Relaxed structures from a DFT study of these cases:
- the reaction Sn(tfac)2* + F* + Htfac(g) → Sn(tfac)3* + HF(g) (tfac = trifluoroacetylacetonate) at a top Sn atom (originally bonded to 5 O and 1 F) on fluorinated rutile SnO2(110), with 9.3 F per nm²
- the reaction Sn(tfac)3* + F* → Sn vacancy + SnF(tfac)3(g) (tfac = trifluoroacetylacetonate) at a top Sn atom (originally bonded to 5 O and 1 F) on fluorinated rutile SnO2(110), with 9.3 F per nm²
- the reaction Sn* + 4 F* → Sn vacancy + SnF4(g) at a top Sn atom (originally bonded to 5 O and 1 F) on fluorinated rutile SnO2(110), with 9.3 F per nm²
- the reaction Sn* + 4 F* + 3 Htfac(g) → Sn vacancy + SnF(tfac)3(g) + 3 HF(g) (tfac = trifluoroacetylacetonate) at a top Sn atom (originally bonded to 5 O and 1 F) on fluorinated rutile SnO2(110), with 9.3 F per nm²
- a top Sn atom (originally bonded to 5 O and 1 F) carrying 2 tfac (the surface has 2 F fewer; tfac = trifluoroacetylacetonate) on fluorinated rutile SnO2(110), with 9.3 F per nm²
- a top Sn atom (originally bonded to 5 O and 1 F) carrying 3 tfac (the surface has 3 F fewer; tfac = trifluoroacetylacetonate) on fluorinated rutile SnO2(110), with 9.3 F per nm²

They can include metastable forms and reference structures, such as a clean host or a free molecule. Learned potentials proposed many of the starting structures, and made any amorphous part.

A slab (C15F30H12O90Sn48), relaxed in r2SCAN+rVV10 with the first 78 atoms held:
195
Lattice="11.7086 0 0 4.0184 10.9974 0 0 0 35" pbc="T T F"
F 2.622 1.834 6.001
F 5.241 3.667 6.001
F 7.865 5.499 6.001
F 10.487 7.33 6.001
F 13.108 9.16 6
F 4.019 10.996 6
F 7.162 0.92 6.77
F 9.783 2.751 6.77
F 12.404 4.586 6.769
F 3.317 6.419 6.77
F 5.939 8.251 6.77
F 8.559 10.085 6.769
Sn 11.705 0.003 7.896
Sn 2.618 1.837 7.897
Sn 5.239 3.67 7.898
Sn 7.86 5.502 7.898
Sn 10.481 7.336 7.897
Sn 13.102 9.168 7.897
O 9.626 0.187 8.003
O 4.697 1.655 8.011
O 12.247 2.02 8.004
O 7.318 3.487 8.01
O 3.159 3.853 8.006
O 9.939 5.321 8.011
O 5.781 5.686 8.006
O 12.56 7.154 8.012
O 8.402 7.519 8.005
O 3.473 8.987 8.01
O 11.023 9.352 8.005
O 6.094 10.82 8.011
Sn 5.851 0.004 8.1
Sn 8.472 1.837 8.101
Sn 11.093 3.67 8.098
Sn 13.714 5.503 8.1
Sn 4.627 7.336 8.1
Sn 7.248 9.169 8.099
O 7.161 0.921 9.353
O 9.782 2.755 9.352
O 12.402 4.587 9.352
O 3.316 6.42 9.352
O 5.937 8.254 9.352
O 8.558 10.087 9.352
O 11.704 0.006 9.982
O 2.617 1.838 9.983
O 5.239 3.671 9.983
O 7.86 5.503 9.983
O 10.481 7.336 9.983
O 13.102 9.17 9.983
Sn 1.308 0.92 11.277
Sn 3.929 2.753 11.277
Sn 6.55 4.586 11.278
Sn 9.171 6.419 11.278
Sn 11.792 8.252 11.277
Sn 14.413 10.085 11.277
O 9.217 0.772 11.363
Sn 7.162 0.921 11.416
O 5.106 1.071 11.364
O 11.839 2.604 11.364
Sn 9.783 2.753 11.415
O 7.727 2.903 11.363
O 2.751 4.437 11.364
Sn 12.404 4.586 11.414
O 10.348 4.736 11.364
O 5.373 6.27 11.362
Sn 3.317 6.42 11.415
O 12.969 6.569 11.362
O 7.994 8.103 11.363
Sn 5.938 8.252 11.415
O 3.882 8.402 11.363
O 10.614 9.936 11.362
Sn 8.559 10.085 11.415
O 6.503 10.235 11.362
O 11.706 0.004 12.594
O 2.618 1.837 12.595
O 5.239 3.671 12.595
O 7.86 5.504 12.595
O 10.482 7.336 12.595
O 13.102 9.169 12.594
O 7.187 0.906 13.404
O 9.761 2.734 13.464
O 12.395 4.583 13.456
O 3.316 6.426 13.455
O 5.947 8.239 13.459
O 8.591 10.084 13.464
Sn 0.015 0.005 14.631
O 4.672 1.683 14.623
Sn 2.63 1.832 14.632
Sn 7.851 5.509 14.627
Sn 10.492 7.322 14.633
Sn 13.098 9.178 14.631
O 9.684 0.145 14.723
O 12.276 1.985 14.709
O 7.281 3.542 14.712
Sn 5.232 3.646 14.661
O 3.175 3.824 14.696
O 9.907 5.347 14.689
O 5.788 5.642 14.736
O 12.548 7.183 14.698
O 8.433 7.493 14.702
O 3.459 9.018 14.737
Sn 7.272 9.184 14.748
O 11.049 9.291 14.69
O 6.08 10.841 14.651
Sn 5.904 0.03 14.776
Sn 8.426 1.809 14.8
Sn 11.074 3.652 14.754
Sn 13.71 5.497 14.769
Sn 4.632 7.333 14.771
O 7.155 0.911 16.026
O 9.752 2.75 16.064
O 12.366 4.592 16.065
O 3.31 6.427 16.062
O 5.978 8.265 16.066
O 8.571 10.136 16.084
O 2.697 1.746 16.674
O 7.852 5.545 16.693
O 10.48 7.315 16.708
O 13.089 9.18 16.71
O 4.122 10.983 16.727
O 5.18 3.563 16.765
Sn 6.553 4.54 17.906
Sn 14.505 9.998 17.861
Sn 1.35 0.965 18.032
O 2.723 4.441 18.005
O 5.413 6.219 18.032
Sn 9.164 6.42 17.954
Sn 11.769 8.265 17.98
O 3.915 8.373 18.028
F 9.426 0.712 18.053
O 11.724 2.578 18.066
Sn 3.827 2.725 18.081
Sn 9.659 2.801 18.104
Sn 12.371 4.574 18.134
O 10.29 4.764 18.133
Sn 3.322 6.391 18.133
O 12.938 6.621 18.086
Sn 5.987 8.23 18.121
Sn 8.663 10.105 18.109
O 8.056 8.1 18.199
O 6.59 10.24 18.187
O 7.723 3.022 18.266
O 10.568 9.75 18.363
O 5.07 1.083 18.711
O 2.455 1.961 19.311
F 5.18 3.774 19.314
F 7.802 5.624 19.295
F 10.506 7.174 19.337
F 13.225 9.19 19.255
F 3.994 10.919 19.289
F 5.793 8.249 20.046
O 9.748 2.462 20.148
F 12.381 4.646 20.063
F 3.352 6.339 20.057
O 7.743 0.342 20.375
Sn 5.908 1.194 20.565
O 8.907 10.302 20.691
H 7.415 8.08 20.897
H 12.362 2.261 20.994
H 9.133 7.678 20.984
C 10.297 1.827 21.09
O 7.069 2.838 21.073
C 12.632 10.976 21.248
O 4.278 2.252 21.299
H 2.447 4.226 21.376
F 11.396 8.942 21.407
C 8.311 8.159 21.52
C 9.779 0.606 21.597
C 11.532 2.377 21.703
F 8.782 4.879 21.7
C 8.681 9.566 21.734
H 11.423 3.452 21.839
C 4.274 3.361 21.942
C 6.703 3.722 21.923
F 13.489 8.862 21.957
C 12.399 9.629 21.97
H 10.385 0.104 22.338
C 2.936 3.884 22.297
C 5.435 4.065 22.32
H 8.149 7.647 22.463
H 11.78 1.878 22.638
C 7.913 4.393 22.585
O 6.173 0.928 22.65
H 2.323 3.079 22.703
H 2.994 4.72 22.989
H 5.315 4.916 22.971
C 8.811 10.034 23.054
F 8.558 3.466 23.321
F 12.076 9.825 23.268
C 5.518 0.148 23.41
F 7.558 5.389 23.41
H 8.439 9.398 23.841
C 5.64 0.543 24.884
F 4.996 1.712 25.07
F 6.915 0.717 25.232
F 9.115 10.64 25.711

A slab (C15F30H12O90Sn48), relaxed in r2SCAN+rVV10 with the first 78 atoms held:
195
Lattice="11.7086 0 0 4.0184 10.9974 0 0 0 35" pbc="T T F"
F 2.622 1.834 6.001
F 5.241 3.667 6.001
F 7.865 5.499 6.001
F 10.487 7.33 6.001
F 13.108 9.16 6
F 4.019 10.996 6
F 7.162 0.92 6.77
F 9.783 2.751 6.77
F 12.404 4.586 6.769
F 3.317 6.419 6.77
F 5.939 8.251 6.77
F 8.559 10.085 6.769
Sn 11.705 0.003 7.896
Sn 2.618 1.837 7.897
Sn 5.239 3.67 7.898
Sn 7.86 5.502 7.898
Sn 10.481 7.336 7.897
Sn 13.102 9.168 7.897
O 9.626 0.187 8.003
O 4.697 1.655 8.011
O 12.247 2.02 8.004
O 7.318 3.487 8.01
O 3.159 3.853 8.006
O 9.939 5.321 8.011
O 5.781 5.686 8.006
O 12.56 7.154 8.012
O 8.402 7.519 8.005
O 3.473 8.987 8.01
O 11.023 9.352 8.005
O 6.094 10.82 8.011
Sn 5.851 0.004 8.1
Sn 8.472 1.837 8.101
Sn 11.093 3.67 8.098
Sn 13.714 5.503 8.1
Sn 4.627 7.336 8.1
Sn 7.248 9.169 8.099
O 7.161 0.921 9.353
O 9.782 2.755 9.352
O 12.402 4.587 9.352
O 3.316 6.42 9.352
O 5.937 8.254 9.352
O 8.558 10.087 9.352
O 11.704 0.006 9.982
O 2.617 1.838 9.983
O 5.239 3.671 9.983
O 7.86 5.503 9.983
O 10.481 7.336 9.983
O 13.102 9.17 9.983
Sn 1.308 0.92 11.277
Sn 3.929 2.753 11.277
Sn 6.55 4.586 11.278
Sn 9.171 6.419 11.278
Sn 11.792 8.252 11.277
Sn 14.413 10.085 11.277
O 9.217 0.772 11.363
Sn 7.162 0.921 11.416
O 5.106 1.071 11.364
O 11.839 2.604 11.364
Sn 9.783 2.753 11.415
O 7.727 2.903 11.363
O 2.751 4.437 11.364
Sn 12.404 4.586 11.414
O 10.348 4.736 11.364
O 5.373 6.27 11.362
Sn 3.317 6.42 11.415
O 12.969 6.569 11.362
O 7.994 8.103 11.363
Sn 5.938 8.252 11.415
O 3.882 8.402 11.363
O 10.614 9.936 11.362
Sn 8.559 10.085 11.415
O 6.503 10.235 11.362
O 11.706 0.004 12.594
O 2.618 1.837 12.595
O 5.239 3.671 12.595
O 7.86 5.504 12.595
O 10.482 7.336 12.595
O 13.102 9.169 12.594
O 7.19 0.907 13.403
O 9.763 2.731 13.464
O 12.398 4.577 13.456
O 3.319 6.421 13.455
O 5.947 8.238 13.459
O 8.591 10.081 13.464
Sn 0.015 0 14.632
O 4.671 1.682 14.609
Sn 2.63 1.829 14.629
Sn 7.856 5.509 14.627
Sn 10.494 7.321 14.639
Sn 13.097 9.174 14.636
O 6.08 10.838 14.644
O 9.685 0.141 14.728
O 12.277 1.98 14.715
O 7.284 3.542 14.712
Sn 5.233 3.644 14.655
O 3.174 3.822 14.699
O 9.912 5.347 14.681
O 5.792 5.641 14.736
O 12.548 7.182 14.687
O 8.436 7.495 14.703
O 3.458 9.014 14.738
Sn 7.272 9.182 14.748
O 11.048 9.291 14.696
Sn 5.904 0.033 14.77
Sn 8.429 1.807 14.803
Sn 11.075 3.651 14.755
Sn 13.709 5.496 14.768
Sn 4.634 7.329 14.772
O 7.154 0.907 16.025
O 9.755 2.75 16.064
O 12.363 4.597 16.065
O 3.297 6.442 16.062
O 5.974 8.269 16.066
O 8.565 10.152 16.083
O 2.704 1.723 16.671
O 5.184 3.547 16.745
O 7.878 5.542 16.69
O 10.495 7.309 16.719
O 13.088 9.161 16.722
O 4.131 10.959 16.728
Sn 6.568 4.523 17.872
Sn 14.514 9.975 17.865
F 9.439 0.696 18.016
Sn 1.35 0.955 18.025
O 11.738 2.57 18.048
O 2.723 4.428 17.994
O 5.409 6.188 17.959
Sn 9.177 6.417 17.977
Sn 11.757 8.267 18.009
Sn 3.83 2.717 18.066
Sn 9.671 2.784 18.105
Sn 12.372 4.575 18.137
O 10.295 4.752 18.147
Sn 3.329 6.378 18.131
O 12.944 6.62 18.109
Sn 6.021 8.181 18.122
O 3.942 8.364 18.094
Sn 8.652 10.132 18.102
O 8.083 8.108 18.151
O 6.578 10.213 18.228
O 7.734 3.007 18.258
O 10.537 9.742 18.436
O 5.104 1.118 18.679
O 2.474 1.927 19.31
F 5.193 3.771 19.279
F 7.79 5.609 19.28
F 13.212 9.206 19.262
F 3.995 10.915 19.296
F 10.513 7.168 19.357
F 5.985 7.943 20.039
O 9.776 2.377 20.127
F 12.39 4.598 20.066
F 3.385 6.299 20.054
O 7.716 0.429 20.348
Sn 5.911 1.329 20.563
H 12.357 2.27 20.938
O 8.593 10.701 20.859
H 1.978 0.087 21.075
C 10.304 1.74 21.08
O 7.097 2.979 21.053
H 6.315 9.361 21.144
C 8.514 0.016 21.27
O 4.314 2.418 21.327
H 2.41 4.328 21.401
C 9.721 0.562 21.618
F 8.999 4.68 21.561
F 10.986 9.23 21.594
C 11.555 2.266 21.685
C 6.719 3.982 21.749
C 6.421 10.293 21.704
H 11.406 3.318 21.938
C 4.303 3.569 21.9
F 13.087 8.771 21.864
C 7.836 10.644 21.908
C 12.152 9.716 22.026
C 5.449 4.34 22.141
C 2.964 4.052 22.307
C 7.885 4.842 22.268
F 7.575 6.141 22.289
H 10.275 0.052 22.395
O 6.332 0.98 22.629
H 11.857 1.698 22.562
H 5.877 10.233 22.644
H 5.327 5.277 22.663
H 2.413 3.243 22.789
H 3.021 4.924 22.953
C 8.29 10.948 23.203
F 12.051 9.928 23.352
C 5.469 0.576 23.469
F 8.153 4.463 23.537
H 7.618 10.761 24.026
C 5.79 0.979 24.913
F 5.41 2.261 25.096
F 7.093 0.898 25.169
F 5.135 0.229 25.807

A slab (C15F30H12O90Sn48), relaxed in r2SCAN+rVV10 with the first 78 atoms held:
195
Lattice="11.7086 0 0 4.0184 10.9974 0 0 0 35" pbc="T T F"
F 2.622 1.834 6.001
F 5.241 3.667 6.001
F 7.865 5.499 6.001
F 10.487 7.33 6.001
F 13.108 9.16 6
F 4.019 10.996 6
F 7.162 0.92 6.77
F 9.783 2.751 6.77
F 12.404 4.586 6.769
F 3.317 6.419 6.77
F 5.939 8.251 6.77
F 8.559 10.085 6.769
Sn 11.705 0.003 7.896
Sn 2.618 1.837 7.897
Sn 5.239 3.67 7.898
Sn 7.86 5.502 7.898
Sn 10.481 7.336 7.897
Sn 13.102 9.168 7.897
O 9.626 0.187 8.003
O 4.697 1.655 8.011
O 12.247 2.02 8.004
O 7.318 3.487 8.01
O 3.159 3.853 8.006
O 9.939 5.321 8.011
O 5.781 5.686 8.006
O 12.56 7.154 8.012
O 8.402 7.519 8.005
O 3.473 8.987 8.01
O 11.023 9.352 8.005
O 6.094 10.82 8.011
Sn 5.851 0.004 8.1
Sn 8.472 1.837 8.101
Sn 11.093 3.67 8.098
Sn 13.714 5.503 8.1
Sn 4.627 7.336 8.1
Sn 7.248 9.169 8.099
O 7.161 0.921 9.353
O 9.782 2.755 9.352
O 12.402 4.587 9.352
O 3.316 6.42 9.352
O 5.937 8.254 9.352
O 8.558 10.087 9.352
O 11.704 0.006 9.982
O 2.617 1.838 9.983
O 5.239 3.671 9.983
O 7.86 5.503 9.983
O 10.481 7.336 9.983
O 13.102 9.17 9.983
Sn 1.308 0.92 11.277
Sn 3.929 2.753 11.277
Sn 6.55 4.586 11.278
Sn 9.171 6.419 11.278
Sn 11.792 8.252 11.277
Sn 14.413 10.085 11.277
O 9.217 0.772 11.363
Sn 7.162 0.921 11.416
O 5.106 1.071 11.364
O 11.839 2.604 11.364
Sn 9.783 2.753 11.415
O 7.727 2.903 11.363
O 2.751 4.437 11.364
Sn 12.404 4.586 11.414
O 10.348 4.736 11.364
O 5.373 6.27 11.362
Sn 3.317 6.42 11.415
O 12.969 6.569 11.362
O 7.994 8.103 11.363
Sn 5.938 8.252 11.415
O 3.882 8.402 11.363
O 10.614 9.936 11.362
Sn 8.559 10.085 11.415
O 6.503 10.235 11.362
O 11.706 0.004 12.594
O 2.618 1.837 12.595
O 5.239 3.671 12.595
O 7.86 5.504 12.595
O 10.482 7.336 12.595
O 13.102 9.169 12.594
O 7.191 0.907 13.403
O 9.763 2.731 13.464
O 12.398 4.577 13.455
O 3.319 6.421 13.455
O 5.947 8.238 13.458
O 8.591 10.081 13.464
Sn 0.015 0 14.632
O 4.671 1.682 14.608
Sn 2.631 1.829 14.629
Sn 7.857 5.509 14.627
Sn 10.494 7.321 14.639
Sn 13.096 9.174 14.637
O 6.08 10.838 14.644
O 9.684 0.141 14.729
O 12.277 1.98 14.716
O 7.285 3.541 14.713
Sn 5.233 3.644 14.655
O 3.174 3.822 14.7
O 9.912 5.347 14.681
O 5.792 5.641 14.737
O 12.548 7.182 14.687
O 8.436 7.495 14.703
O 3.458 9.014 14.739
Sn 7.272 9.182 14.748
O 11.048 9.291 14.696
Sn 5.904 0.033 14.769
Sn 8.429 1.807 14.804
Sn 11.076 3.651 14.755
Sn 13.709 5.496 14.768
Sn 4.634 7.329 14.772
O 7.154 0.907 16.025
O 9.755 2.75 16.064
O 12.363 4.597 16.066
O 3.297 6.441 16.062
O 5.975 8.27 16.066
O 8.565 10.152 16.082
O 2.705 1.722 16.671
O 5.185 3.545 16.745
O 7.878 5.543 16.69
O 10.495 7.309 16.72
O 13.088 9.161 16.722
O 4.131 10.959 16.728
Sn 6.568 4.523 17.871
Sn 14.513 9.975 17.866
F 9.439 0.695 18.015
Sn 1.351 0.955 18.025
O 11.739 2.57 18.048
O 2.723 4.428 17.995
O 5.408 6.188 17.957
Sn 9.177 6.417 17.978
Sn 11.758 8.267 18.009
Sn 3.83 2.716 18.067
Sn 9.672 2.783 18.106
Sn 12.372 4.575 18.137
O 10.295 4.751 18.147
Sn 3.329 6.378 18.131
O 12.944 6.62 18.109
Sn 6.02 8.181 18.122
O 3.942 8.364 18.093
Sn 8.653 10.132 18.101
O 8.083 8.108 18.152
O 6.578 10.213 18.23
O 7.735 3.008 18.257
O 10.538 9.741 18.437
O 5.102 1.116 18.686
O 2.474 1.926 19.31
F 5.193 3.772 19.278
F 7.789 5.61 19.28
F 13.211 9.206 19.263
F 3.994 10.914 19.296
F 10.513 7.167 19.357
F 5.98 7.936 20.038
O 9.773 2.369 20.127
F 12.388 4.601 20.066
F 3.384 6.299 20.054
O 7.71 0.431 20.355
Sn 5.906 1.334 20.571
H 12.362 2.245 20.916
O 8.591 10.71 20.879
O 7.097 2.983 21.048
C 10.305 1.731 21.076
H 5.986 10.971 21.061
H 6.373 9.275 21.228
C 8.507 0.018 21.277
O 4.312 2.433 21.328
H 2.42 4.359 21.401
C 9.717 0.56 21.623
F 9.004 4.684 21.551
F 10.971 9.24 21.608
C 11.566 2.249 21.669
C 6.724 3.986 21.746
C 6.439 10.24 21.738
H 11.428 3.303 21.92
C 4.307 3.584 21.9
F 13.07 8.773 21.874
C 7.84 10.647 21.931
C 12.14 9.722 22.037
C 5.456 4.351 22.139
C 2.971 4.074 22.306
C 7.897 4.836 22.27
F 7.59 6.136 22.316
H 10.271 0.05 22.4
H 11.874 1.681 22.544
O 6.331 1.001 22.638
H 5.339 5.287 22.663
H 5.891 10.209 22.677
H 2.413 3.265 22.782
H 3.033 4.941 22.958
C 8.288 10.978 23.223
F 12.042 9.937 23.363
C 5.466 0.611 23.482
F 8.173 4.435 23.531
H 7.618 10.793 24.047
C 5.789 1.033 24.92
F 5.431 2.323 25.08
F 7.09 0.934 25.182
F 5.119 0.309 25.826

A slab (C15F30H12O90Sn48), relaxed in r2SCAN+rVV10 with the first 78 atoms held:
195
Lattice="11.7086 0 0 4.0184 10.9974 0 0 0 35" pbc="T T F"
F 2.622 1.834 6.001
F 5.241 3.667 6.001
F 7.865 5.499 6.001
F 10.487 7.33 6.001
F 13.108 9.16 6
F 4.019 10.996 6
F 7.162 0.92 6.77
F 9.783 2.751 6.77
F 12.404 4.586 6.769
F 3.317 6.419 6.77
F 5.939 8.251 6.77
F 8.559 10.085 6.769
Sn 11.705 0.003 7.896
Sn 2.618 1.837 7.897
Sn 5.239 3.67 7.898
Sn 7.86 5.502 7.898
Sn 10.481 7.336 7.897
Sn 13.102 9.168 7.897
O 9.626 0.187 8.003
O 4.697 1.655 8.011
O 12.247 2.02 8.004
O 7.318 3.487 8.01
O 3.159 3.853 8.006
O 9.939 5.321 8.011
O 5.781 5.686 8.006
O 12.56 7.154 8.012
O 8.402 7.519 8.005
O 3.473 8.987 8.01
O 11.023 9.352 8.005
O 6.094 10.82 8.011
Sn 5.851 0.004 8.1
Sn 8.472 1.837 8.101
Sn 11.093 3.67 8.098
Sn 13.714 5.503 8.1
Sn 4.627 7.336 8.1
Sn 7.248 9.169 8.099
O 7.161 0.921 9.353
O 9.782 2.755 9.352
O 12.402 4.587 9.352
O 3.316 6.42 9.352
O 5.937 8.254 9.352
O 8.558 10.087 9.352
O 11.704 0.006 9.982
O 2.617 1.838 9.983
O 5.239 3.671 9.983
O 7.86 5.503 9.983
O 10.481 7.336 9.983
O 13.102 9.17 9.983
Sn 1.308 0.92 11.277
Sn 3.929 2.753 11.277
Sn 6.55 4.586 11.278
Sn 9.171 6.419 11.278
Sn 11.792 8.252 11.277
Sn 14.413 10.085 11.277
O 9.217 0.772 11.363
Sn 7.162 0.921 11.416
O 5.106 1.071 11.364
O 11.839 2.604 11.364
Sn 9.783 2.753 11.415
O 7.727 2.903 11.363
O 2.751 4.437 11.364
Sn 12.404 4.586 11.414
O 10.348 4.736 11.364
O 5.373 6.27 11.362
Sn 3.317 6.42 11.415
O 12.969 6.569 11.362
O 7.994 8.103 11.363
Sn 5.938 8.252 11.415
O 3.882 8.402 11.363
O 10.614 9.936 11.362
Sn 8.559 10.085 11.415
O 6.503 10.235 11.362
O 11.706 0.004 12.594
O 2.618 1.837 12.595
O 5.239 3.671 12.595
O 7.86 5.504 12.595
O 10.482 7.336 12.595
O 13.102 9.169 12.594
O 7.186 0.909 13.403
O 9.76 2.738 13.463
O 12.394 4.586 13.456
O 3.314 6.428 13.456
O 5.945 8.24 13.459
O 8.589 10.085 13.464
Sn 0.015 0.007 14.631
O 4.671 1.684 14.626
Sn 2.63 1.833 14.634
Sn 7.848 5.51 14.627
Sn 10.491 7.323 14.631
Sn 13.097 9.179 14.631
O 9.684 0.146 14.719
O 12.277 1.986 14.705
O 7.28 3.543 14.717
Sn 5.23 3.647 14.663
O 3.175 3.825 14.694
O 9.905 5.348 14.696
O 5.786 5.642 14.733
O 12.548 7.185 14.7
O 8.432 7.493 14.7
O 3.459 9.019 14.741
Sn 7.271 9.183 14.745
O 11.049 9.292 14.684
O 6.081 10.842 14.653
Sn 5.904 0.031 14.773
Sn 8.426 1.809 14.799
Sn 11.074 3.653 14.754
Sn 13.71 5.498 14.77
Sn 4.631 7.333 14.773
O 7.155 0.909 16.025
O 9.756 2.743 16.06
O 12.368 4.591 16.064
O 3.313 6.423 16.065
O 5.982 8.261 16.066
O 8.572 10.133 16.08
O 2.696 1.754 16.68
O 7.837 5.553 16.696
O 10.475 7.329 16.705
O 13.084 9.188 16.708
O 4.124 10.991 16.725
O 5.172 3.568 16.772
Sn 6.547 4.538 17.912
Sn 9.162 6.423 17.942
Sn 14.508 10 17.853
Sn 1.352 0.969 18.038
O 2.715 4.447 18.02
O 5.414 6.218 18.049
Sn 11.766 8.27 17.981
O 3.919 8.376 18.013
F 9.432 0.715 18.057
O 11.727 2.581 18.065
Sn 3.821 2.733 18.093
Sn 9.661 2.801 18.097
Sn 12.364 4.582 18.135
O 10.28 4.765 18.099
Sn 3.317 6.396 18.139
O 12.933 6.629 18.072
Sn 5.986 8.231 18.123
Sn 8.66 10.105 18.1
O 7.722 3.019 18.247
O 8.053 8.1 18.207
O 6.591 10.241 18.183
O 10.564 9.753 18.371
O 5.069 1.08 18.71
F 13.23 9.191 19.247
O 2.465 1.95 19.324
F 5.171 3.769 19.33
F 7.827 5.61 19.312
F 10.494 7.174 19.335
F 3.999 10.914 19.284
F 5.791 8.257 20.049
O 9.767 2.501 20.148
F 12.29 4.684 20.05
F 3.342 6.396 20.057
O 7.782 0.349 20.343
Sn 5.938 1.179 20.543
O 8.936 10.302 20.706
H 12.397 2.263 20.993
O 7.077 2.848 20.991
H 9.042 7.697 20.971
H 7.337 8.15 21.004
C 10.327 1.844 21.073
C 12.669 10.981 21.216
O 4.32 2.191 21.388
H 8.608 4.811 21.45
F 11.419 8.955 21.398
C 9.816 0.613 21.563
C 8.276 8.199 21.567
C 11.559 2.385 21.693
H 11.47 3.464 21.818
C 8.699 9.594 21.763
C 6.814 3.746 21.859
F 13.525 8.858 21.896
C 12.442 9.631 21.939
F 2.282 4.123 22.067
C 4.442 3.199 22.167
H 10.429 0.105 22.295
C 7.991 4.542 22.307
C 5.551 3.975 22.421
H 8.164 7.693 22.522
O 6.289 0.906 22.626
H 11.805 1.889 22.628
C 3.135 3.532 22.895
H 7.691 5.424 22.866
H 8.596 3.901 22.957
H 5.447 4.784 23.126
C 8.861 10.075 23.074
F 12.153 9.823 23.246
C 5.612 0.165 23.406
F 2.572 2.404 23.36
F 3.335 4.343 23.945
H 8.469 9.468 23.875
C 5.762 0.577 24.874
F 5.179 1.778 25.048
F 7.049 0.696 25.21
F 9.204 10.713 25.718
